First-principles data

| Compound | Space group | Case | Functional | Remark | Result |
|---|---|---|---|---|---|
| Hf2SeTe3 | P3m1, trigonal | - | optB88-vdW | - | density of states within about 0.4 eV of the Fermi energy 0.357 states/eV per atom |
| calcium palladium germanide Ca2Pd3Ge | R-3m, rhombohedral | - | DFT-PBEsol | - | density of states within about 0.4 eV of the Fermi energy 0.363 states/eV per atom |
| tin germanide Sn5Ge11 | Pmm2, orthorhombic | - | DFT-r2SCAN | doubtful | density of states within about 0.4 eV of the Fermi energy 0.043 states/eV per atom |
| YNi3Rh2 | P6/mmm | - | DFT-PBE | - | density of states within about 0.4 eV of the Fermi energy 1.392 states/eV per atom; electron spin polarization in an energy window around E_F -23.61 %; largest atomic spin magnetic moment 0.378 Bohr magnetons |
| InB2N3 | Cm | - | DFT-r2SCAN | - | density of states within about 0.4 eV of the Fermi energy 0.081 states/eV per atom |
| hafnium tantalum zirconium silicide HfTa2ZrSi4 | Pmm2, orthorhombic | niobium substitutional on tantalum (site 1 of 2), 12.5% niobium, +2% biaxial epitaxial strain on (001), i.e. {10-10} referred to the hexagonal parent cell | rev-vdW-DF2 | - | density of states within about 0.4 eV of the Fermi energy 0.467 states/eV per atom |
| TiZrTe3Se | - | 2D sheet | DFT (LDA) | - | density of states within about 0.4 eV of the Fermi energy 0.383 states/eV per atom |
| Hf4CN3 | Pm-3m | - | AM05 | - | density of states within about 0.4 eV of the Fermi energy 0.282 states/eV per atom |
| zirconium tungsten nitride ZrWN2 | P-6, hexagonal | - | optB88-vdW | - | density of states within about 0.4 eV of the Fermi energy 0.164 states/eV per atom |
| zirconium titanium molybdenum nitride Zr3Ti11MoN15 | Cm, monoclinic | - | DFT-PBEsol | - | density of states within about 0.4 eV of the Fermi energy 0.400 states/eV per atom |
| TiN | P63/mmc | neutral Ti vacancy, 48-atom cell | DFT (LDA) | - | density of states within about 0.4 eV of the Fermi energy 0.358 states/eV per atom |
| Mg-Gd-Ga compound MgGdGa | P-62m, hexagonal | silicon substitutional on gallium (next to 6 Gd and 3 Mg), x_Si = 16.7% | DFT-PBEsol | doubtful | density of states within about 0.4 eV of the Fermi energy 0.666 states/eV per atom; electron spin polarization in an energy window around E_F -33.18 % |
| WTaCN | Pmm2, orthorhombic | - | DFT-PBEsol | - | density of states within about 0.4 eV of the Fermi energy 0.100 states/eV per atom |
| InSb3Te6 | R3m, rhombohedral | - | r2SCAN+D3(BJ) | - | density of states within about 0.4 eV of the Fermi energy 0.121 states/eV per atom |
| titanium tantalum vanadium nitride TiTaVN3 | C2, monoclinic | - | DFT-PBEsol | - | density of states within about 0.4 eV of the Fermi energy 0.570 states/eV per atom |
| Sn2CGe | P-4m2, tetragonal | antimony substitutional on germanium, 1-in-8 replacement | DFT-r2SCAN | - | density of states within about 0.4 eV of the Fermi energy 0.145 states/eV per atom |